Calculated properties

Calculations on PbN3Cl (space group No. 11) with HSE06 yield a strong-absorption onset (α = 10 μm⁻¹) of 3.938 eV, a spectral reflectance at 589 nm of 15.08 %, an optical constant n at 589 nm of 2.270, a k (589 nm) of 0.000, an optical constant n at 193 nm of 2.079 and a k (193 nm) of 1.541.

Calculations on AlGaPAs (space group No. 25) ((001) in-plane biaxial strain of -3%, no out-of-plane cell relaxation) with PBEsol yield an E_strained − E_unstrained of 23.36 meV/atom and a mean in-plane stress σ_∥ (positive = tensile) of -6.066 GPa.

Calculations on Cs3MnCl5 (space group I4/mcm) with r2SCAN yield a C44 of 10.77 GPa, a max. atomic spin moment m_s of 4.386 Bohr magnetons, an isotropic Poisson ratio (VRH) of 0.261, a longitudinal sound velocity v_l (polycrystalline) of 2.678 km s⁻¹, a polycrystalline transverse sound velocity of 1.522 km s⁻¹ and a Debye temperature from elastic constants of 153.6 K.

Calculations on VTi3C3 (space group No. 63) with PBEsol (remark: without LO-TO splitting) yield an ω_max(Γ) of 706 1/cm.

With PBEsol+SOC, we obtain for NiGaF5 (space group Immm) a magnetic moment per atom of 0.29 μ_B/atom.

With LDA, we obtain for PdLi2Br6 (space group No. 148) an incompressibility of 23 GPa.

With HSE06, we obtain for CrBiBr6 (space group No. 5) a CBM effective mass of 1.59 mₑ.

With BEEF-vdW, we obtain for Sn3AuRh4 (space group No. 123) a mean density of states in a window of roughly ±0.2 eV centred on E_F of 0.452 states/eV per atom.